[r2SCAN] Ga2Ti2O7(100) slab (#10): specific surface energy = 1.1 J/m2
[r2SCAN] Rb2AgIn7(100) slab (#99): specific surface energy = 0.4 J/m2
[r2SCAN] Rb16Hg7TiF32(210) slab (#123) (remark: perhaps lowered by a distortion): specific surface energy = 0.2 J/m2
[r2SCAN] Er2Al(013) slab (#62): specific surface energy = 1.2 J/m2
[r2SCAN] SrBe2P2(001) slab (#139): specific surface energy = 0.7 J/m2
[r2SCAN] CaRh2Ge2(104) slab (#139): specific surface energy = 1.2 J/m2
[r2SCAN] InGa15Te8Se32(130) slab (#82) (remark: may be polar): specific surface energy = 0.3 J/m2
[r2SCAN] KSnTe2 (I4/mcm), (312) surface (remark: perhaps lowered by a distortion): specific surface energy = 0.2 J/m2
[r2SCAN] Hf2ZrO(110) slab (#9): specific surface energy = 2.1 J/m2
[r2SCAN] ZrGa4C4(0001) slab (#164): specific surface energy = 0.5 J/m2
[r2SCAN] CdInAsTe(11-20) slab (#160): specific surface energy = 0.4 J/m2
[r2SCAN] Cs3AuSn4(110) slab (#59): specific surface energy = 0.2 J/m2
[RPBE] Ni5B2 (C2/c), (30-1) surface, no spin: specific surface energy = 2.2 J/m2
[r2SCAN] Y2Ge5 (Pmmn), (103) surface: specific surface energy = 0.9 J/m2
[r2SCAN] ordered Zr1.5Ti0.5Cu(311) slab (#227): specific surface energy = 1.9 J/m2
[r2SCAN] ramsdellite TiO2 (Pnma), (102) surface: specific surface energy = 0.7 J/m2 [observed: TiO2 (rutile, P42/mnm): mean surface energy = 2.2 J/m² (anhydrous surface)]